Crystal; Space group; Case; Method; Remark; Specific surface energy [J/m²]
Bi2O2Se; C2/c; (100) surface, 8.3 Å film; r²SCAN+D4; -; 0.32
(11-20) hexagonal NbRuGe surface; P-6m2; 4.2 Å film; r²SCAN+D3(BJ)+SOC; -; 2.51
(1 0 0) orthorhombic dicalcium cuprate surface; Immm; 8.1 Å film; PBEsol; -; 1.58
(0 0 1) monoclinic VPt3 surface; P21/m; 8.9 Å film; HSE06; doubtful: it includes the strain energy of another functional's geometry; 1.56
(11-20) rhombohedral IrCo2Pt surface; R-3m; 5.3 Å film; SevenNet-0 (machine-learned potential); -; 2.50
(1 0 1) tetragonal AuAl surface; P4/nmm; 8.8 Å film; vdW-DF-cx; doubtful: it includes the strain energy of another functional's geometry; 1.53
(0 0 1) monoclinic Co5Ni2 surface; C2/m; 5.4 Å film; HSE06; doubtful: it includes the strain energy of another functional's geometry; 1.69
(1 1 0) tetragonal Zr4TiZn5 surface; P4/mmm; 4.6 Å film; r²SCAN+D3(BJ)-ATM; -; 2.07